Simulation summary

- amorphous Si84P16 oxide: r2SCAN+rVV10 (remark: a learned potential made the glass) density (d) 2.289 g/cm3, elastic modulus 59.3 GPa, avg. CN of cations 4.02, average bond length d$_{avg}$ 1.611 Å, ΔE$_{form}$ -2.82 eV per atom
- germanium-antimony-selenium-sulfur glass (10 at.% Ge, 28 at.% Sb, 52 at.% Se and 10 at.% S): r2SCAN with HSE06's shift (remark: a learned potential made the glass) real part of the refractive index at 1550 nm 2.852
- amorphous (SiO2)0.662(Al2O3)0.271(Y2O3)0.067: r2SCAN (remark: a learned potential made the glass) calculated band gap E$_{g}$ including band-tail states 4.64 eV
- Si$_{28}$Mg$_{15.1}$O$_{28.4}$N$_{28.4}$ glass: r2SCAN (remark: a learned potential made the glass) ε$_{s}$ 8.85
- Si$_{22.1}$Y$_{7.8}$Al$_{5.7}$O$_{64.4}$ glass: r2SCAN+rVV10 (remark: a learned potential made the glass) density (d) 3.133 g/cm3, elastic modulus 88.2 GPa, avg. CN of cations 4.65, average bond length d$_{avg}$ 1.874 Å, ΔE$_{form}$ -3.19 eV per atom
- B$_{31.8}$Li$_{13.6}$O$_{54.5}$ glass: r2SCAN (remark: a learned potential made the glass) ε$_{s}$ 5.56
- Hf$_{36.2}$Al$_{2.7}$O$_{30.6}$N$_{30.6}$ glass: r2SCAN with HSE06's shift (remark: a learned potential made the glass) calculated band gap energy by the Tauc method 3.34 eV, real part of the refractive index at 633 nm 2.458
- Si$_{30.6}$P$_{2.3}$O$_{67.1}$ glass: r2SCAN with HSE06's shift (remark: a learned potential made the glass) calculated band gap energy by the Tauc method 7.66 eV, real part of the refractive index at 633 nm 1.477
- Zn$_{20.2}$Ga$_{8.2}$W$_{7.8}$Si$_{2.7}$O$_{61.2}$ glass: r2SCAN+rVV10 (remark: a learned potential made the glass) density (d) 5.482 g/cm3, elastic modulus 64.4 GPa, avg. CN of cations 4.42, average bond length d$_{avg}$ 1.905 Å, ΔE$_{form}$ -1.98 eV per atom
- Ta$_{27.1}$Bi$_{2}$O$_{70.8}$ glass: r2SCAN (remark: a learned potential made the glass) ε$_{s}$ 18.5
- B$_{14.6}$La$_{11.2}$Si$_{9.7}$P$_{1.9}$O$_{62.7}$ glass: r2SCAN (remark: a learned potential made the glass) ε$_{s}$ 10.1
- Ta$_{15.4}$Ti$_{12.9}$Zr$_{2.5}$O$_{69.2}$ glass: r2SCAN+rVV10 (remark: a learned potential made the glass) density (d) 6.074 g/cm3, elastic modulus 103 GPa, avg. CN of cations 5.69, average bond length d$_{avg}$ 1.968 Å, ΔE$_{form}$ -3.17 eV per atom
- Ga$_{11.6}$Si$_{9.9}$W$_{6.6}$Sn$_{5}$O$_{66.9}$ glass: r2SCAN with HSE06's shift (remark: a learned potential made the glass) calculated band gap energy by the Tauc method 4.25 eV, real part of the refractive index at 633 nm 1.760
- amorphous Zn71W20Si9 oxide: r2SCAN (remark: a learned potential made the glass) ε$_{s}$ 12.8
- silicon-antimony-tellurium glass (18 at.% Si, 26 at.% Sb and 56 at.% Te): r2SCAN with HSE06's shift (remark: a learned potential made the glass) real part of the refractive index at 1550 nm 3.819
- Si$_{19.4}$Al$_{13.6}$Y$_{5.8}$O$_{47.7}$N$_{13.5}$ glass: r2SCAN (remark: a learned potential made the glass) ε$_{s}$ 8.99
- Ti$_{30.3}$Nb$_{2.6}$O$_{67.1}$ glass: r2SCAN with HSE06's shift (remark: a learned potential made the glass) calculated band gap energy by the Tauc method 3.94 eV, real part of the refractive index at 633 nm 2.436
- molybdenum-tungsten-niobium-boron glass (38 at.% Mo, 12 at.% W, 10 at.% Nb and 40 at.% B): r2SCAN (remark: a learned potential made the glass) density (d) 9.785 g/cm3, average coordination number 11.3, average bond length d$_{avg}$ 2.588 Å, ΔE$_{form}$ -0.107 eV per atom
- silver-silicon-sulfur glass (15 at.% Ag, 27 at.% Si and 58 at.% S): r2SCAN with HSE06's shift (remark: a learned potential made the glass) real part of the refractive index at 1550 nm 2.188
- Si$_{18.5}$B$_{9.1}$Al$_{8.7}$O$_{63.7}$ glass: r2SCAN+rVV10 (remark: a learned potential made the glass) density (d) 2.234 g/cm3, elastic modulus 62.1 GPa, avg. CN of cations 3.77, average bond length d$_{avg}$ 1.605 Å, ΔE$_{form}$ -2.88 eV per atom
- La$_{17.7}$Hf$_{12.4}$Ta$_{5.3}$O$_{64.6}$ glass: r2SCAN with HSE06's shift (remark: a learned potential made the glass) calculated band gap energy by the Tauc method 5.16 eV, real part of the refractive index at 633 nm 2.071
- Si$_{19.5}$B$_{8.6}$Na$_{7}$Al$_{3.9}$O$_{61.1}$ glass: r2SCAN+rVV10 (remark: a learned potential made the glass) density (d) 2.207 g/cm3, elastic modulus 47.9 GPa, avg. CN of cations 4.03, average bond length d$_{avg}$ 1.794 Å, ΔE$_{form}$ -2.82 eV per atom
- amorphous Si62La17Al16Y5 oxynitride with 40% N: r2SCAN+rVV10 (remark: a learned potential made the glass) density (d) 3.786 g/cm3, elastic modulus 124 GPa, avg. CN of cations 4.72, average bond length d$_{avg}$ 1.992 Å, ΔE$_{form}$ -2.41 eV per atom
- amorphous Mo63B27Si10: r2SCAN (remark: a learned potential made the glass) density (d) 8.479 g/cm3, average coordination number 11.6, average bond length d$_{avg}$ 2.645 Å, ΔE$_{form}$ -0.0713 eV per atom
- La$_{20}$Ba$_{10}$Zr$_{10}$O$_{60}$ glass: r2SCAN with HSE06's shift (remark: a learned potential made the glass) calculated band gap energy by the Tauc method 4.98 eV, real part of the refractive index at 633 nm 2.033
- germanium-tellurium-sulfur glass (32 at.% Ge, 18 at.% Te and 50 at.% S): r2SCAN with HSE06's shift (remark: a learned potential made the glass; this method failed a lab check: Tauc gap, between like materials) calculated band gap energy by the Tauc method 1.30 eV
- Si$_{15.5}$Y$_{13.3}$Al$_{8.1}$O$_{63.1}$ glass: HSE06 (remark: a learned potential made the glass) calculated band gap E$_{g}$ including band-tail states 5.65 eV
- phosphorus-selenium-sulfur glass (15 at.% P, 55 at.% Se and 30 at.% S): r2SCAN (remark: a learned potential made the glass) ε$_{s}$ 7.51
- non-crystalline zirconium-titanium-aluminum (50 at.% Zr, 31 at.% Ti and 19 at.% Al): r2SCAN (remark: a learned potential made the glass) density (d) 5.430 g/cm3, average coordination number 12.2, average bond length d$_{avg}$ 3.045 Å, ΔE$_{form}$ -0.0645 eV per atom
- SiC$_{2.6}$N$_{0.4}$ glass (mass density 3.108 g cm⁻³): r2SCAN+rVV10 (remark: a learned potential made the glass) elastic modulus 367 GPa, average coordination number 3.69, average bond length d$_{avg}$ 1.696 Å, ΔE$_{form}$ 0.304 eV per atom, pressure P 11 GPa
- germanium-silicon-selenium-sulfur glass (14 at.% Ge, 20 at.% Si, 50 at.% Se and 16 at.% S): r2SCAN (remark: a learned potential made the glass) ε$_{s}$ 6.50
- amorphous Si25Sb15Se60: r2SCAN+rVV10 (remark: a learned potential made the glass) density (d) 3.839 g/cm3, elastic modulus 15.1 GPa, average coordination number 2.67, average bond length d$_{avg}$ 2.402 Å, ΔE$_{form}$ -0.318 eV per atom